In2Ga2S2TeSe (space group P3m1)
functional: PET-MAD-S 1.6+D3(BJ) (machine-learned potential)
energy relative to the P31m order: 5.449 meV/atom

Ta4CN (space group P-3)
functional: PBE+rVV10L
remark: doubtful: it includes the strain energy of another functional's geometry
energy relative to the P31m order: -5.666 meV/atom